Calculated properties

With r2SCAN meta-GGA, we obtain for GaHf2As3 (space group P-4m2) a near-Fermi-level density of states (DOS, window half-width ≈ 0.2 eV) of 0.297 states/eV per atom, a Drude plasma energy ħω_p averaged over directions of 4.288 eV, a ħω_p,ab of 4.974 eV, a free-carrier plasma energy in the c direction of 2.383 eV, a direction-averaged ρλ of 19.26 10⁻¹⁶ Ω m² and an ab-plane ρ × λ of 14.50 10⁻¹⁶ Ω m².
With r2SCAN meta-GGA, we obtain for VSe (space group P63/mmc) (remark: not the ground state) a near-Fermi-level density of states (DOS, window half-width ≈ 0.2 eV) of 0.088 states/eV per atom, a degree of spin polarisation around E_F of 35.85 % and a largest single-site spin moment (m_max) of 2.716 μB.